ScTaSi2O8 (space group I-4m2) / r2SCAN / vibrational free energy (50 K): 90 meV/atom / vibrational free energy (100 K): 90 meV/atom / vibrational free energy (200 K): 84 meV/atom / vibrational free energy (298 K): 73 meV/atom / vibrational free energy (600 K): 7 meV/atom / vibrational free energy (1000 K): -133 meV/atom
PdPtTeO6 (space group P-31c) / r2SCAN / mean on site force constant (Pd): 162 N/m / mean on site force constant (Pt): 718 N/m / mean on site force constant (Te): 630 N/m / mean on site force constant (O): 240 N/m
Ba2Bi2O5 (space group P4/mmm) / r²SCAN + spin-orbit coupling (remark: The undoped crystal's own electrons and holes change the coefficient by 10 μV/K or more up to 10²⁰ per cm³ at 300 K, up to 10²⁰ at 600 K and up to 10²⁰ at 900 K, and the second set's often at heavier doping and lower temperature too. Those values, of which some even have their sign reversed, hang on the overlap, and on giving electrons and holes the same relaxation time. r2SCAN can close a real gap. HSE06 gives these bands no gap) / undoped conductivity over relaxation time (300 K): 40 ×10¹⁸ per Ω m s / undoped conductivity over relaxation time (600 K): 41 ×10¹⁸ per Ω m s / undoped conductivity over relaxation time (900 K): 43 ×10¹⁸ per Ω m s
K3AuSe2 (space group R-3c), p-type transport / r²SCAN + spin-orbit coupling (remark: The holes are so heavy that they may hop rather than move in bands, which the calculation assumes) / highest power factor over relaxation time (300 K): 9.0 ×10¹⁰ W/(m K² s) / highest power factor over relaxation time (600 K): 9.2 ×10¹⁰ W/(m K² s) / highest power factor over relaxation time (900 K): 9.0 ×10¹⁰ W/(m K² s)
Mn(AsF6)2 (manganese(II) hexafluoroarsenate) (space group I-42d) / r²SCAN+U / highest mode slope: 4.7 cm-1/GPa / highest mode Gruneisen parameter: 0.12 / least Gruneisen parameter of modes from 50 cm-1: -0.03 / bulk modulus: 20 GPa
ordered ZnSiAs1.5P0.5 (space group C2) / r2SCAN (remark: signs depend on the cell's orientation) / piezoelectric strain coefficient (d34): 0.9 pC/N / piezoelectric strain coefficient (d36): 0.3 pC/N
α-vanadia, T = 300 K / r²SCAN+rVV10 / median speed (heat carriers along the worst direction): 2.0 km/s / median lifetime (heat carriers along the worst direction): 3.4 ps
TeO2 (tellurium(IV) oxide) (space group P-1), electron transport / HSE06 + spin-orbit coupling / Seebeck coefficient at 600 K (doping 1e+18 per cm³): -665 μV/K / Seebeck coefficient at 600 K (doping 1e+19 per cm³): -467 μV/K / Seebeck coefficient at 600 K (doping 1e+20 per cm³): -277 μV/K / Seebeck coefficient at 600 K (doping 1e+21 per cm³): -116 μV/K